Calculated properties

According to r2SCAN, Mg4Ag5Al (P4/mmm) has a nearest neighbours (Ag–Al) of 2.75 Å and a nearest neighbours (Mg–Ag) of 2.84 Å.
According to r2SCAN, La3Pd2ZnIn3 (P-62m) has a nearest neighbours (Zn–In) of 2.83 Å, a nearest neighbours (Pd–In) of 2.99 Å and a nearest neighbours (La–Pd) of 3.14 Å.
According to r2SCAN+U, Cr2LiO10P3 (P21/m, no. 11) has a nearest neighbours (P–O) of 1.50 Å, a nearest neighbours (Li–O) of 1.93 Å and a nearest neighbours (Cr–O) of 2.01 Å.
At the r2SCAN level, SmTb(PO4)2 (I-4m2) shows a nearest neighbours (P–O) of 1.54 Å, a nearest neighbours (Tb–O) of 2.34 Å and a nearest neighbours (Sm–O) of 2.36 Å.
According to r2SCAN, Ag3AlSn (P21/m, no. 11) has a nearest neighbours (Ag–Al) of 2.71 Å and a nearest neighbours (Ag–Sn) of 2.84 Å.
At the r2SCAN level, As3GeSc4 (Pm-3m, no. 221) shows a nearest neighbours (Sc–As) of 2.74 Å and a nearest neighbours (Sc–Ge) of 2.74 Å.
According to r2SCAN+rVV10, FO3Re (P2/c, no. 13) has a nearest neighbours (Re–O) of 1.68 Å and a nearest neighbours (Re–F) of 2.14 Å.
According to r2SCAN, Cu3LaS3 (P-31m, no. 162) has a nearest neighbours (Cu–S) of 2.34 Å and a nearest neighbours (La–S) of 2.88 Å.
According to r2SCAN+U, F6NpRbTl (P-31c, no. 163) has a nearest neighbours (Np–F) of 2.17 Å, a nearest neighbours (Tl–F) of 2.79 Å and a nearest neighbours (Rb–F) of 2.86 Å.
According to r2SCAN+U+rVV10, Tl2AgCuCl5 (Cmc21) has a nearest neighbours (Cu–Cl) of 2.25 Å, a nearest neighbours (Ag–Cl) of 2.63 Å and a nearest neighbours (Tl–Cl) of 3.05 Å.
According to r2SCAN, BiErO6Sr2 (P21/c, no. 14) has a nearest neighbours (Bi–O) of 2.10 Å, a nearest neighbours (Er–O) of 2.21 Å and a nearest neighbours (Sr–O) of 2.52 Å.
According to r2SCAN+rVV10, CaIPZn (R-3m, no. 166) has a nearest neighbours (Zn–P) of 2.47 Å, a nearest neighbours (Ca–P) of 2.95 Å and a nearest neighbours (Ca–I) of 3.06 Å.
According to r2SCAN+rVV10, BaCa2Cl8Mg (P2/m, no. 10) has a nearest neighbours (Mg–Cl) of 2.49 Å, a nearest neighbours (Ca–Cl) of 2.72 Å and a nearest neighbours (Ba–Cl) of 2.99 Å.
According to r2SCAN, RaHgF5 (Immm) has a nearest neighbours (Hg–F) of 2.05 Å and a nearest neighbours (Ra–F) of 2.63 Å.
At the r2SCAN level, YPdAg2 (Cmcm) shows a nearest neighbours (Pd–Ag) of 2.74 Å and a nearest neighbours (Y–Pd) of 2.86 Å.
According to r2SCAN, GaLa6Zn (I4/mmm, no. 139) has a nearest neighbours (La–Ga) of 3.24 Å, a nearest neighbours (La–Zn) of 3.24 Å and a nearest neighbours (La–La) of 3.50 Å.
At the r2SCAN level, GaLa4MgZn2 (R-3m, no. 166) shows a nearest neighbours (La–Ga) of 3.15 Å, a nearest neighbours (La–Zn) of 3.18 Å and a nearest neighbours (La–Mg) of 3.36 Å.
At the r2SCAN+rVV10 level, Ag2CsHfRbSe4 (P2, no. 3) shows a nearest neighbours (Hf–Se) of 2.53 Å, a nearest neighbours (Ag–Se) of 2.67 Å, a nearest neighbours (Rb–Se) of 3.55 Å and a nearest neighbours (Cs–Se) of 3.68 Å.
According to r2SCAN+rVV10, C16H11F3O (P-1, no. 2) has a nearest neighbours (C–H) of 1.08 Å, a nearest neighbours (C–O) of 1.23 Å, a nearest neighbours (C–C) of 1.34 Å and a nearest neighbours (C–F) of 1.34 Å.
According to r2SCAN+U, CrCuO6Ta (P42nm, no. 102) has a nearest neighbours (Cr–O) of 1.87 Å, a nearest neighbours (Cu–O) of 1.95 Å and a nearest neighbours (Ta–O) of 1.95 Å.
At the r2SCAN level, KHCO2 (Cmcm, no. 63) shows a nearest neighbours (H–C) of 1.11 Å, a nearest neighbours (C–O) of 1.26 Å and a nearest neighbours (K–O) of 2.81 Å.
According to r2SCAN, Ba4CdO12Ru3 (C2/m, no. 12) has a nearest neighbours (Ru–O) of 1.89 Å, a nearest neighbours (Cd–O) of 2.22 Å and a nearest neighbours (Ba–O) of 2.76 Å.
At the r2SCAN level, Ni2Rh4Zn (C2/m, no. 12) shows a nearest neighbours (Ni–Rh) of 2.56 Å and a nearest neighbours (Rh–Zn) of 2.64 Å.
According to r2SCAN, MgPbS2 (R-3m, no. 166) has a nearest neighbours (Mg–S) of 2.67 Å and a nearest neighbours (Pb–S) of 2.96 Å.